First-principles data

ZnCs3F5 [P-43m, No. 215]
functional: r2SCAN
average volume per atom: 25 A^3/atom

FeMnF6 [P-1, No. 2]
functional: r2SCAN
E_form: -2.7 eV per atom

NiAcO2F [I4/mcm, No. 140]
functional: r²SCAN+U
maximum local magnetic moment: 1.64 Bohr magnetons
saturation magnetization: 0.00 T
min(E_non-FM) − E_FM: -113 meV per magnetic atom

Cs2Mn3Br8 [P-3m1]
functional: r²SCAN+U
remark: the magnetic order is undecided
maximum local magnetic moment: 4.54 Bohr magnetons
saturation magnetization: 0.11 T
min(E_non-FM) − E_FM: -19 meV per magnetic atom

BaI2 [Pnma]
functional: PBE
mass density: 3.64 g/cc
decomposition energy ΔE_d (compound minus competing phases): 28 meV per atom
cohesive energy E_c: 3.30 eV per atom
expt.: BaI2 (C23, Pnma): density 5.15 g/cm³

RuLiF4 [P21/c, No. 14]
functional: r2SCAN
transport spin polarization for the optimal current direction: 0.0 %
largest altermagnetic splitting between spin-up and spin-down bands: 0.00 eV
avg. altermagnetic splitting ΔE_avg: 0.000 eV
altermagnetic (AM) stabilisation energy ΔE = min(E_non-AM) − min(E_AM): -7.4 meV per magnetic atom

Ni9TiZr2 [R-3m, No. 166]
functional: PBEsol
magnetic moment per atom: 0.0 μ_B/atom

Bi3Mg4Cs [P4/mmm, No. 123]
functional: r²SCAN+rVV10
mass density: 5.37 g/cc
decomposition energy ΔE_d (compound minus competing phases): -57 meV per atom
cohesive energy E_c: 2.45 eV per atom